compound	symmetry	system	experiment	method	theoretical band gap Eg [eV]
CdSe	Fm-3m	+1.2% uniaxial strain along [111]	unstrained CdSe (hexagonal, P63mc): band gap = 1.7 eV	DFT-PBE	0.00
cubic hafnium(IV) oxide	-	-	HfO2 (amorphous): band gap = 5.7 eV (electron energy loss spectroscopy)	HSEsol	5.36
Ti6CN5	C2/m, No. 12	+2% biaxial strain in (100), no Poisson relaxation	-	DFT (r2SCAN)	0.00
Pb3ZrTi2O9	P4mm	-	-	hybrid DFT (HSE06)	2.89